When BaIrGa₂ (space group #194) is calculated with optB86b-vdW, the density of states within about 0.4 eV of the Fermi level is 0.699 states/eV per atom.
When a nickel dopant on a gold site (Ni_Au) in Mg₄La₂PdAu (space group #38) (1 in every 4 substituted) is calculated with HISS, the density of states within about 0.4 eV of the Fermi level is 0.460 states/eV per atom.
When an antimony dopant on a palladium site (Sb_Pd) in Cu3Au-type PdCu₃ (1 in every 8 substituted) is calculated with SOGGA, the density of states within about 0.4 eV of the Fermi level is 0.306 states/eV per atom.
We ran TM on La5Tl3 (space group C2/c) and found that its density of states within about 0.4 eV of the Fermi level is 1.146 states/eV per atom.
We ran DFT-r2SCAN on a neutral missing aluminum atom (v_Al) in TiAgCuAl (space group #99) (32-atom simulation cell) and found that its density of states within about 0.4 eV of the Fermi level is 0.721 states/eV per atom.
We ran DFT-r2SCAN on a neutral zirconium-on-arsenic antisite (Zr_As) (6-fold site) in ordered Zr₀.₅Ti₀.₅As (space group #160) (28-atom simulation cell) and found that its density of states within about 0.4 eV of the Fermi level is 0.539 states/eV per atom.
We ran DFT-HSE06 on a neutral missing indium atom (v_In) (12-fold site) in BaPt₄In₆ (space group #187) (33-atom simulation cell) and found that its density of states within about 0.4 eV of the Fermi level is 0.336 states/eV per atom.
We ran vdW-DF-C09 on neutral carbon at an interstitial site (Cᵢ) in IrPd₃Ni₄Si₈ (space group #8) (32-atom simulation cell) and found that its density of states within about 0.4 eV of the Fermi level is 0.306 states/eV per atom.
When a bismuth dopant on an antimony site (Bi_Sb) in ordered AlAs₀.₅Sb₀.₅ (space group #166) (1 in every 13 substituted) is calculated with HISS, the density of states within about 0.4 eV of the Fermi level is 0.257 states/eV per atom.
When an iodine dopant on a tellurium site (I_Te) (site 1 of 3) in Y₃GeTe₂ (space group #12) (1 in every 12 substituted) is calculated with vdW-DF3-opt1, the density of states within about 0.4 eV of the Fermi level is 0.364 states/eV per atom.
We ran DFT-HSE06 on a neutral Sr vacancy (11-fold site) in Sr6RhGa2 (space group P31m) (27-atom cell) and found that its density of states within about 0.4 eV of the Fermi level is 0.566 states/eV per atom.
We ran DFT-r2SCAN on Mn substituting for Co (site 3 of 4) in CoFe (space group P4mm) (1 in 16) and found that its density of states within about 0.4 eV of the Fermi level is 0.457 states/eV per atom, its spin polarisation near the Fermi level is -40.60 %, its net spin moment of the cell is 74.83 μB and its largest spin moment on one atom is 2.888 μB.
We ran DFT-r2SCAN on W substituting for Mo in Zr6MoAg (space group C2/m) (1 in 4) and found that its density of states within about 0.4 eV of the Fermi level is 1.027 states/eV per atom.
When a neutral molybdenum-on-tungsten antisite (Mo_W) in ordered W₀.₅Mo₀.₅Ru₃ (space group #164) (48-atom simulation cell) is calculated with r²SCAN+SOC, the density of states within about 0.4 eV of the Fermi level is 0.970 states/eV per atom.
We ran HSEsol on a neutral missing cobalt atom (v_Co) (site 1 of 13) in Co₁₃Pd (space group #8) (42-atom simulation cell) (remark: doubtful: the run may have ended in a false, metastable or unconverged electronic or spin state) and found that its density of states within about 0.4 eV of the Fermi level is 0.327 states/eV per atom, its spin polarisation near the Fermi level is -43.63 %, its net spin moment of the cell is 74.25 μB and its largest spin moment on one atom is 2.158 μB.
When a carbon dopant on an oxygen site (C_O) in Zr₂O (space group #164) (1 in every 9 substituted) is calculated with DFT-HSE06, the density of states within about 0.4 eV of the Fermi level is 0.279 states/eV per atom.